Computed values

## LiYZrON$_{2}$ (No. 156)
r²SCAN+rVV10 results
theoretical density: 5.20 g/cm³
signed distance to the hull of all other phases (positive above): 64 meV/atom
cohesive energy E$_{c}$: 6.29 eV atom⁻¹